Computed values

* BaCaPb (P4/nmm), (101) surface, 17.8 Å film: TASK E_vac − E_CBM 3.22 eV
* Ti2NbAl3 (#164), (11-20) facet, slab thickness = 4.5 Å: LDA (remark: doubtful: it includes the strain energy of another functional's geometry) specific surface energy 1.91 J/m^2
* MgYZn (P31m), Cd substituting for Mg, 1 in 9: r2SCAN ΔE_sub -0.34 eV
* Pt4CoZn3 (Fmmm): PBEsol (remark: doubtful: it relaxed to a cell whose proportions differ from the given one's by over 8%) volume 13.7 Å^3/atom
* MgVO3 (Cmcm), Ni substituting for V, 25% Ni: HSE06 (remark: doubtful) maximum local spin moment 1.871 μ_B
* KGaPo2 (I4/mcm): optB88-vdW (remark: doubtful: it includes the strain energy of another functional's geometry) formation energy from the elements -0.60 eV per atom
* Ag2TeI6 (#162): r2SCAN (remark: doubtful) hole conductivity effective mass (directional harmonic mean) 0.992 m0
* In2SeS (#186), neutral Se vacancy (V_{Se}) (site 1 of 2), 48-atom cell, chemical potentials of the pure elements: PET-OMat-S+D3(BJ) (machine-learned potential) formation enthalpy 2.14 eV
* CaAuAs (P-6m2), (11-20) surface, 10.8 Å film: BEEF-vdW workfunction 4.04 eV
* cubic titanium trialuminide, (111) facet, slab thickness = 6.8 Å: rev-vdW-DF2 workfunction 4.60 eV
* TiPdGe (#157), Ru-on-Ti substitution (Ru_{Ti}), substitution level 1/9: r²SCAN+rVV10 ΔE_sub 1.94 eV
* Au2GaSn2 (Cmc21): PBEsol θ_D from elastic constants 161.9 K
* SrYZn2Ga2 (#164): PBEsol lowest Γ-point phonon frequency excluding acoustic modes (imaginary reported as negative) 84.04 cm-1
* tetragonal silicon(IV) sulfide (#122), Re-on-Si substitution (Re_{Si}), substitution level 1/8: r2SCAN lowest photon energy hν with α ≥ 10 μm⁻¹ 2.860 eV, R at 589 nm 18.95 %, n at 589 nm 2.542, extinction coefficient at 589 nm 0.011, n at 193 nm 2.498, extinction coefficient at 193 nm 1.625
* Ca2InGaN2 (#99), Cd-on-Ga substitution (Cd_{Ga}), substitution level 1/4: r2SCAN lattice parameter along the a axis 3.603 Å, c 7.975 Å, average distance from the dopant site to its nearest neighbor 2.096 Å, relative change in volume per atom 1.330 %
* Sr3Zn2Sn4, (110) film, about 9 Å thick (on the ordered crystal's own axes): PBEsol DOS near E_F (about ±0.2 eV) 0.511 states/eV per atom